DFT results

## cyclo[CH2CH2CH2CH2CH2CH2] adsorbed on Mo(111)
optB88-vdW//rev-vdW-DF2 results
remark: the same calculation in rev-vdW-DF2 missed its lab check on binding energies
ΔG of adsorption at 200 °C and a pressure of 10 Pa, harmonic adsorbate model: 0.40 eV
ΔG of adsorption at 300 °C and a pressure of 10 Pa, harmonic adsorbate model: 0.62 eV
ΔG of adsorption at 400 °C and a pressure of 10 Pa, harmonic adsorbate model: 0.84 eV

## CO2/Ru(10-15) adsorption system
optB88-vdW//rev-vdW-DF2 results
remark: the same calculation in rev-vdW-DF2 missed its lab check on binding energies
ΔG of adsorption at 200 °C and a pressure of 10 Pa, harmonic adsorbate model: 0.03 eV
ΔG of adsorption at 300 °C and a pressure of 10 Pa, harmonic adsorbate model: 0.28 eV
ΔG of adsorption at 400 °C and a pressure of 10 Pa, harmonic adsorbate model: 0.52 eV

## cyclo[CH(SiI3)CHCHCHCH]* on Si-terminated tetragonal MoSi2(112)
optB88-vdW//rev-vdW-DF2 results
remark: the same calculation in rev-vdW-DF2 missed its lab check on binding energies
ΔG of adsorption at 200 °C and a pressure of 10 Pa, harmonic adsorbate model: -0.63 eV
ΔG of adsorption at 300 °C and a pressure of 10 Pa, harmonic adsorbate model: -0.31 eV
ΔG of adsorption at 400 °C and a pressure of 10 Pa, harmonic adsorbate model: 0.02 eV